| Compound | Space group | Case | Theory | Remark | E_form [eV per atom] | lab value |
|---|---|---|---|---|---|---|
| ZnLuAlSe4 | I-4 | - | DFT-r2SCAN | - | -1.22 | - |
| AsBiCd2Cs2 | P4mm | - | DFT-PBEsol | - | -0.36 | - |
| CoNiPdPt | P2/m | - | DFT-r2SCAN | - | -0.03 | - |
| Cl6RbTa | C2/m | - | DFT-PBEsol | doubtful: it relaxed to a cell whose proportions differ from the given one's by over 8% | -1.61 | Cl6RbTa (phase not stated): formation enthalpy = -1363.9 kJ/mol, or -1.767 eV/atom (single crystal, 298 K) |
| AlGa4InN8Y2 | Amm2 | - | WC | doubtful: it includes the strain energy of another functional's geometry | -0.91 | - |
| C2GaGeMo4 | P-6m2 | - | RPA@r2SCAN | - | -0.12 | - |
| Pt2S2Se4Zr | P3m1 | - | vdW-DF | doubtful: it includes the strain energy of another functional's geometry | -0.70 | - |
| Au3KRb2Sb2 | R-3m | - | DFT-r2SCAN | - | -0.54 | - |
| ClH4InNa2O4 | P4/nmm | - | AM05 | doubtful: it includes the strain energy of another functional's geometry | -1.40 | - |
| DyHS | P-6m2 | - | MACE-MPA-0 (machine-learned potential) | - | -1.58 | - |
| AgC2LiN2 | R-3m | - | DFT (LDA) | - | 0.04 | - |
| AgAuCu4Y6 | I4/mmm | - | GAM | - | -0.18 | - |
| Al2Ga5P3Sb4 | R3m | - | vdW-DF2 | - | -0.29 | - |
| CaCu2LaSi4 | Amm2 | - | r2SCAN+rVV10 | - | -0.54 | - |
| Br4CsF2KV | I-4m2 | - | DFT-PBEsol | - | -1.93 | - |
| BiCa2I | P4/mmm | - | DFT (LDA) | doubtful: it includes the strain energy of another functional's geometry | -1.31 | - |
| AgInIrMg | P-42m | - | DFT-PBEsol | - | -0.20 | - |
| Cu9InSn2 | P4/mmm | - | PET-OMat-S (machine-learned potential) | - | 0.04 | - |
| GeRu2Si3 | Pn-3m | - | DFT-r2SCAN | - | -0.14 | - |
| PbCdSn2TeSe3 | C2 | - | DFT-PBEsol | - | -0.41 | - |
| Ga2Te3 | P61 | - | DFT-r2SCAN | - | -0.39 | Ga2Te3 (α, F-43m): formation enthalpy = -0.495 eV/atom |
| BeZnSeTe | I-4m2 | - | r2SCAN+D3(BJ) | - | -0.62 | - |
| Cd2Mg2S5Zn | P1 | P1-type order, 60% pairs of dissimilar atoms | DFT-r2SCAN | - | -1.17 | - |
| Ni6Al5Sn | Cmmm | - | r2SCAN+rVV10 | - | -0.54 | - |
| Ba4Bi2CaN2Sr | Cmmm | - | SevenNet-0 (machine-learned potential) | - | -0.83 | - |
| Ni2AlB2 | Cmmm | - | DFT-PBEsol | - | -0.27 | - |
| Hg8S3SeTe4 | C2 | - | DFT-PBEsol | - | -0.15 | - |
| TaTi5 | P-62m | - | DFT-r2SCAN | - | 0.06 | - |
| BaMn2Pb2 | I4/mmm | - | PET-OMat-S (machine-learned potential) | - | 0.04 | - |
| La2PdZnAs2O2 | P-4m2 | - | WC | - | -1.87 | - |
| AlN2Ti7 | Fm-3m | - | PET-MAD-S 1.6 (machine-learned potential) | - | -0.97 | - |
| C3N3Nb5Ti | P3m1 | - | DFT-PBEsol | - | -0.83 | - |